Simulation summary

Within SOGGA, SrMoPO$_2$ (P4/mmm) is found to have an electronic density of states near the Fermi level (within about 0.2 eV) of 0.314 states/eV per atom.

Within HSE06 hybrid DFT, CoPt$_3$Ni$_2$Ti$_3$ (Imm2) is found to have a calculated energy gap of 0.00 eV.

Cd4Sn3S7 (Imm2) (on the lattice of Pb4Sn3S7) was studied in r2SCAN meta-GGA, where its average nearest-neighbour interatomic distance equals 2.735 Å and its mean Cd-site bond distance (CN = 6) equals 2.859 Å.

Cu$_2$HgSiS$_2$TeSe (P1) (ε$_{biax}$ = -3% in the (001) plane) was studied in GGA-PBEsol, where its energy difference ΔE with respect to the unstrained lattice equals 9.232 meV/atom and its average in-plane stress (tensile positive) equals -2.287 GPa.